Calculated properties

According to r2SCAN+rVV10, Ag2AuAsSe4 (space group I-4) has a density of 6.54 g/cm³.

According to r2SCAN+U, Cu2SnV3(PO4)6 (space group P1) has a density of 3.62 g/cm³.

At the r²SCAN level, La2Pt4BiSb3 (space group P-4m2) shows a density of 11.5 g/cm³.

At the r²SCAN level, YAg2GeSe4 (space group Cm) shows a density of 6.26 g/cm³.